DFT results

rhombohedral Al5B2P2As5 in R3m by SCAN0 → theoretical band gap 1.94 eV
orthorhombic PbSi3CGe3 in Amm2, +2.25% biaxial strain in the (010) plane by DFT-r2SCAN (remark: without LO-TO splitting) → highest zone-center phonon frequency 598 cm⁻¹
Ba3NiO4 in R-3c, +2.4% uniaxial strain along [11-20] by DFT-PBEsol (remark: without LO-TO splitting) → highest zone-center phonon frequency 597 cm⁻¹
Zr2Ni2Si in Immm by r2SCAN+rVV10 → density of states within about 0.2 eV of the Fermi level 0.784 states/eV per atom